Calculated properties

r2SCAN with HSE06 band edges predicts that a Si interstitial (Si_{i}) in c-BN (with the pure elements as reservoirs) (remark: a lower state may be missing; the guest may have taken a host atom's site; not checked against measurements) has a favored charge state for the Fermi level at the gap center of 1 e.
hybrid DFT (HSE06) gives substitutional Fe on the Hf site in freestanding 1T-HfSe2 monolayer a favoured charge state q for EF in the middle of the gap of -1 e, a most positive stable charge state of 0.00 e and a lower end of the range of stable charges of -2 e.
hybrid DFT (HSE06) gives freestanding monolayer 2H-WS2 with NH3 at the S site a favoured charge state q for EF in the middle of the gap of 0.00 e, a most positive stable charge state of 1 e and a lower end of the range of stable charges of -1 e.
hybrid DFT (HSE06) gives intralayer interstitial Re in free-standing monolayer MoS2 (2H phase) a favoured charge state q for EF in the middle of the gap of 0.00 e, a most positive stable charge state of 1 e and a lower end of the range of stable charges of -1 e.
dielectric-dependent range-separated hybrid r2SCAN predicts that a vacancy of Sn beside an adatom of H in free-standing monolayer 1T-SnS2 (remark: a charge is only barely stable) has a favoured charge state q for EF in the middle of the gap of 1 e, a most positive stable charge state of 1 e and a lower end of the range of stable charges of -2 e.
r2SCAN+rVV10 predicts that Si substituting for S in free-standing monolayer GaS has a favoured charge state q for EF in the middle of the gap of 0.00 e.
r2SCAN+rVV10 predicts that S on As's site in free-standing monolayer arsenene (buckled honeycomb) has a favoured charge state q for EF in the middle of the gap of 0.00 e.
hybrid DFT (HSE06) predicts that the Ni adatom on the Se side of free-standing monolayer Janus 2H-WSSe has a favoured charge state q for EF in the middle of the gap of 0.00 e, a most positive stable charge state of 1 e and a lower end of the range of stable charges of 0.00 e.
dielectric-dependent range-separated hybrid r2SCAN predicts that an adatom of Al on free-standing monolayer SnO has a favoured charge state q for EF in the middle of the gap of 0.00 e, a most positive stable charge state of 1 e and a lower end of the range of stable charges of -1 e.
r2SCAN+rVV10 gives substitutional Pb on the Sn site in freestanding 1T-SnSe2 monolayer a favoured charge state q for EF in the middle of the gap of 0.00 e.
hybrid DFT (HSE06) gives an adatom of H on free-standing monolayer ZrNCl (β) a favoured charge state q for EF in the middle of the gap of 1 e, a most positive stable charge state of 1 e and a lower end of the range of stable charges of 0.00 e.
dielectric-dependent range-separated hybrid r2SCAN predicts that an adatom of Cr on free-standing monolayer 1T-HfS2 (remark: a charge is only barely stable) has a favoured charge state q for EF in the middle of the gap of 1 e, a most positive stable charge state of 2 e and a lower end of the range of stable charges of -2 e.
dielectric-dependent range-separated hybrid r2SCAN predicts that zirconium substituting for molybdenum next to one hydrogen adatom in free-standing monolayer 2H-MoTe2 (remark: a charge is only barely stable) has a favoured charge state q for EF in the middle of the gap of -1 e, a most positive stable charge state of 1 e and a lower end of the range of stable charges of -1 e.
rev-vdW-DF2 predicts that F_S in free-standing monolayer penta-PdS2 has a favoured charge state q for EF in the middle of the gap of 0.00 e.
r2SCAN+rVV10 predicts that Al on Ge's site in free-standing monolayer GeS (puckered) has a favoured charge state q for EF in the middle of the gap of 0.00 e.
dielectric-dependent range-separated hybrid r2SCAN predicts that a single Ni adatom on a free-standing 2H-WSe2 monolayer biaxially strained by −2% (compressive) has a favoured charge state q for EF in the middle of the gap of 0.00 e, a most positive stable charge state of 1 e and a lower end of the range of stable charges of 0.00 e.
dielectric-dependent range-separated hybrid r2SCAN gives Mn on Mo's site beside an adatom of H in free-standing monolayer 2H-MoSe2 a favoured charge state q for EF in the middle of the gap of 0.00 e, a most positive stable charge state of 1 e and a lower end of the range of stable charges of -1 e.